First-principles data

Compound; Case; Functional; Ru–N separation for the bond that undergoes scission in the reaction [Å]; MBO of the Ru–N bond that breaks in the reaction; H–O separation for the bond that undergoes scission in the reaction [Å]; MBO of the H–O bond that breaks in the reaction; Ru-O bond distance (bond that forms during the reaction) [Å]; Mayer bond index of the Ru-O bond that the reaction creates
the reactant complex of the gas-phase protolysis Ru(Me-amd)2(CO)2 + CH3OH → Ru(Me-amd)(CH3O)(CO)2 + HMe-amd; "singlet; HMe-amd: N,N'-dimethylacetamidine, Me-amd: N,N'-dimethylacetamidinate"; ωB97X-D3(BJ); 2.09; 0.92; 0.98; 0.91; 4.16; 0.00